[DFT-r2SCAN] rhombohedral TiWC2 (space group R-3m, No. 166): mean ε2 of the transitions between bands from 800 to 2500 nm = 45.4, mean absorption of a small sphere in water from 700 to 1350 nm = 5.7 μm² per μm³, mean absorption of a small sphere in water from 400 to 700 nm = 16.2 μm² per μm³
[DFT-r2SCAN] LuMo6Se8 (space group R-3): mean ε2 of the transitions between bands from 800 to 2500 nm = 3.8, mean absorption of a small sphere in water from 700 to 1350 nm = 1.3 μm² per μm³, mean absorption of a small sphere in water from 400 to 700 nm = 7.0 μm² per μm³
[DFT-r2SCAN] orthorhombic Ca2NiCd (space group Cmcm, No. 63): mean ε2 of the transitions between bands from 800 to 2500 nm = 30.9, mean absorption of a small sphere in water from 700 to 1350 nm = 7.4 μm² per μm³, mean absorption of a small sphere in water from 400 to 700 nm = 27.5 μm² per μm³
[DFT-r2SCAN] O3-sodium titanium disulfide: mean ε2 of the transitions between bands from 800 to 2500 nm = 5.1, mean absorption of a small sphere in water from 700 to 1350 nm = 11.9 μm² per μm³, mean absorption of a small sphere in water from 400 to 700 nm = 3.9 μm² per μm³
[DFT-r2SCAN] BaAgO2 (space group P4/mmm): mean ε2 of the transitions between bands from 800 to 2500 nm = 0.3, mean absorption of a small sphere in water from 700 to 1350 nm = 14.9 μm² per μm³, mean absorption of a small sphere in water from 400 to 700 nm = 26.0 μm² per μm³
[DFT-r2SCAN] beta1-Cu3Al (space group Fm-3m, No. 225): mean ε2 of the transitions between bands from 800 to 2500 nm = 0.4, mean absorption of a small sphere in water from 700 to 1350 nm = 0.5 μm² per μm³, mean absorption of a small sphere in water from 400 to 700 nm = 29.6 μm² per μm³
[DFT-r2SCAN] orthorhombic LuNiSn4 (space group Cmmm, No. 65): mean ε2 of the transitions between bands from 800 to 2500 nm = 48.4, mean absorption of a small sphere in water from 700 to 1350 nm = 3.6 μm² per μm³, mean absorption of a small sphere in water from 400 to 700 nm = 13.0 μm² per μm³
[DFT-r2SCAN] trigonal CuZrS2 (space group P3m1, No. 156): mean ε2 of the transitions between bands from 800 to 2500 nm = 3.6, mean absorption of a small sphere in water from 700 to 1350 nm = 10.7 μm² per μm³, mean absorption of a small sphere in water from 400 to 700 nm = 11.9 μm² per μm³